Simulation summary

At the r2SCAN+rVV10 level, the band of the bend of OH bonded to Si (one mode per cell) at the reacting site before the step Mg-O-H* + Hf(NMe2)4 → Mg-O-Hf(NMe2)3* + HNMe2 (earlier: MgCp2 binds at O-H and loses Cp as CpH, then H2O replaces the grafted group's Cp with OH, releasing CpH) on α-cristobalite SiO2(101) with 4.9 single silanols per nm² (1.6 nm² cell) (remark: not checked against measurements; other bonds also changed, which the equation doesn't show) shows an IR intensity per cell with the field normal to the surface of 28 km/mol.